Hf2Ti7 (Amm2), +1% [100] uniaxial strain / PBE / DOS within ~0.2 eV of EF 0.951 states/eV per atom / elastic strain energy 1.272 meV/atom / uniaxial stress σ (positive in tension) 2.035 GPa
CsCl-type IrAl / PBE (remark: doubtful) / DOS within ~0.2 eV of EF 0.285 states/eV per atom
Ge3C (P-4m2) / PBE (remark: doubtful) / DOS within ~0.2 eV of EF 0.106 states/eV per atom
WMoSi4 (C2/m), +4.5% shear strain between [001] and [010] / revTPSS / DOS within ~0.2 eV of EF 0.080 states/eV per atom
Pt3PdGeSi3 (Pm), +2% axial strain along [010] at fixed cross-section / PBE / DOS within ~0.2 eV of EF 0.253 states/eV per atom
Sn4C3Ge (P-4m2) / r2SCAN / DOS within ~0.2 eV of EF 0.086 states/eV per atom
Mn2PdZn (P4/mmm) / PBE (remark: not the ground state) / DOS within ~0.2 eV of EF 0.610 states/eV per atom / ⟨vF⟩ 4.420 10⁵ m/s / degree of spin polarisation around EF -39.86 % / max. atomic spin moment ms 3.644 μB
NbMoRu2 (P4/mmm), -0.75% isotropic strain within the (100) plane / MS2 / DOS within ~0.2 eV of EF 1.073 states/eV per atom / elastic strain energy 2.926 meV/atom / average in-plane stress (tensile positive) -3.817 GPa
Sn2GeC2 (Imm2) / LDA (remark: doubtful: the cells may differ in a second way, such as a distortion that only some of them made, so their differences needn't come from the stated change) / DOS within ~0.2 eV of EF 0.281 states/eV per atom
yuanjiangite (AuSn) / MS2 / DOS within ~0.2 eV of EF 0.329 states/eV per atom / ⟨vF⟩ 11.34 10⁵ m/s
Cd3BiNAs2 (P-6m2), at 3 GPa / r2SCAN / DOS within ~0.2 eV of EF 0.157 states/eV per atom
Ag2Cd (I4/mmm), +0.75% isotropic strain within the (001) plane / WC / DOS within ~0.2 eV of EF 0.286 states/eV per atom
Sr2RhO4 (distrontium rhodate) (I4/mmm) / PBE / DOS within ~0.2 eV of EF 0.489 states/eV per atom / degree of spin polarisation around EF -29.76 % / max. atomic spin moment ms 0.526 μB
ZrN (zirconium(III) nitride) (P63/mmc), -0.5% [0001] uniaxial strain / rev-vdW-DF2 / DOS within ~0.2 eV of EF 0.262 states/eV per atom / elastic strain energy 0.410 meV/atom / uniaxial stress σ (positive in tension) -2.428 GPa
ZrTaCN (P4/mmm) / r2SCAN / DOS within ~0.2 eV of EF 0.320 states/eV per atom / ⟨vF⟩ 9.013 10⁵ m/s
Cs4Sb3Br3 (Cm) / PBEsol / DOS within ~0.2 eV of EF 0.556 states/eV per atom